KAl3SnP4 (P3m1), temperature: 300 | Boltzmann equation in PET-MAD, on a structure that the potential relaxed and DFT didn't | κ$_{C}$/(κ$_{P}$ + κ$_{C}$) at 300 K (phonon BTE, ML potential): 0.86 % | four-phonon scattering fraction for heat-carrying phonons at 300 K (BTE, MLIP): 11.6 % | MLIP-BTE mean free path Λ$_{50}$ at 50% thermal conductivity accumulation at 300 K: 27.0 nm | κ$_{lat}$ (a axis, 300 K, MLIP-BTE): 13.88 W/mK | lattice thermal conductivity κ$_{b}$ at 300 K from BTE calculations with an ML potential: 13.88 W/mK | c-axis lattice thermal conductivity at 300 K from the Boltzmann transport equation with a machine-learned potential: 2.28 W/mK
CuGeO$_{3}$ (copper germanate) (Pmma, no. 51), temperature: 300 | Boltzmann equation in PET-MAD, on a structure that the potential relaxed and DFT didn't | κ$_{C}$/(κ$_{P}$ + κ$_{C}$) at 300 K (phonon BTE, ML potential): 1.81 % | four-phonon scattering fraction for heat-carrying phonons at 300 K (BTE, MLIP): 9.7 % | MLIP-BTE mean free path Λ$_{50}$ at 50% thermal conductivity accumulation at 300 K: 19.9 nm | κ$_{lat}$ (a axis, 300 K, MLIP-BTE): 6.09 W/mK | lattice thermal conductivity κ$_{b}$ at 300 K from BTE calculations with an ML potential: 21.86 W/mK | c-axis lattice thermal conductivity at 300 K from the Boltzmann transport equation with a machine-learned potential: 2.04 W/mK